First-principles data

crystal; space group; case; theory; remark; result
La2ZnGa3Al4; P-4m2; Hg substituting for Ga (5-fold site), 1 in 12; r2SCAN meta-GGA; -; "unit-cell parameter a 4.368 angstrom; cell parameter along the c axis 10.71 angstrom; average of the 5 shortest interatomic distances from the doping site 2.656 angstrom; change in cell volume per atom 0.617 %"
Sr2Pd2Au2As2BiSb; Imma; -; v2-sregTM; -; mean density of states in a window of roughly ±0.4 eV centred on EF 0.428 states/eV per atom
SiBiTe3; -; 2D sheet; r2SCAN meta-GGA; -; electron affinity χ 3.86 eV
AuAg2Sn; I-4m2; (100) surface, 8.6 Å film; MS-PBEl; doubtful: it includes the strain energy of another functional's geometry; surface energy per unit area 0.71 J/m²
Co2Pt; -; film with its surfaces parallel to the (110) planes, about 7 Å thick ({100} on the underlying cubic axes); r2SCAN meta-GGA; -; magnetic moment 1.47 Bohr magnetons per atom
In5GaAl3As9; #1; far pair; DFT-LDA; -; calculated HOMO-LUMO gap 0.168 eV
tetragonal barium peroxide; -; Hf_Ba, 1 in 16; HSE06 hybrid DFT; doubtful: a hybrid seldom loses a moment, so this one has probably kept a false state from its start; "calculated max. energy gap near EF 2.864 eV; calculated HOMO-LUMO gap 2.864 eV; total spin magnetic moment of the cell 0.000 Bohr magnetons; largest local magnetic moment (spin contribution) 0.732 Bohr magnetons"
TiP2O6F2; P-3; -; v2-sregTM; -; "calculated max. energy gap near EF 3.389 eV; calculated HOMO-LUMO gap 3.389 eV"
Pt4SSe5Te2; #156; -; OFR2; -; mean density of states in a window of roughly ±0.4 eV centred on EF 0.309 states/eV per atom
(101)-oriented Zr2BiO2 surface; #139; 7.1 Å film; DFT-LDA; doubtful: the gap is so narrow that the bands may be crossed or inverted; calculated energy band gap 0.09 eV
Ti2TaSb; P4/mmm; -; r2SCAN meta-GGA; -; "mean density of states in a window of roughly ±0.2 eV centred on EF 0.718 states/eV per atom; mean magnitude of the group velocity on the Fermi surface 3.467 10⁵ m/s"
Mg2CrFeAl2O8; #44; -; optPBE-vdW; not the ground state; ΔHf -2.59 eV per atom